{"compound": "reactant adduct in the vapor-phase ligand-exchange step MoO2F2 + Al(CH3)3 → MoO2(CH3)F + Al(CH3)2F", "system": "spin multiplicity 1", "method": "ωB97X-D3(BJ)", "Mo-F distance (bond that the reaction breaks) [Å]": 1.84, "Mo-F Mayer bond order (bond that the reaction breaks)": 0.88, "Al-C distance (bond that the reaction breaks) [Å]": 2.06, "Al-C Mayer bond order (bond that the reaction breaks)": 0.66, "Mo-C distance (bond that the reaction forms) [Å]": 2.57, "Mo-C Mayer bond order (bond that the reaction forms)": 0.45}